Computed values

trigonal ordered LaAgSi0.5Sn0.5 in P3m1
functional: r2SCAN+SOC
remark: doubtful: it includes the strain energy of another functional's geometry
E_form: -0.65 eV/atom

triclinic Mo3Se3S2Te in P1
functional: r2SCAN+rVV10
E_form: -0.63 eV/atom

tetragonal Zr2RhHg in P4/mmm
functional: DFT (PBEsol)
E_form: -0.49 eV/atom

K2Tl3InI6 in C2
functional: PET-OMAD-S (machine-learned potential)
E_form: -0.97 eV/atom

ZrPd3Si2 in P6/mmm
functional: r2SCAN meta-GGA
E_form: -0.55 eV/atom

orthorhombic KCuSe in Cmcm
functional: AM05
E_form: -0.62 eV/atom

CaNiSiGe2 in I4mm
functional: HSE06 hybrid DFT
remark: doubtful: it includes the strain energy of another functional's geometry
E_form: -0.42 eV/atom

tetragonal Ca2Ag3La in P4/mmm
functional: DFT (PBEsol)
E_form: -0.27 eV/atom

trigonal Mg3AgCu2 in P-3m1
functional: r2SCAN meta-GGA
E_form: -0.10 eV/atom

triclinic ordered InTe0.5S2.5 in P1
functional: r2SCAN meta-GGA
E_form: -0.40 eV/atom

Cs2RbTlF4 in P2/m
functional: r2SCAN meta-GGA
E_form: -2.60 eV/atom

orthorhombic TiPt2 in Cmcm
functional: MACE-MPA-0 (machine-learned potential)
E_form: -0.88 eV/atom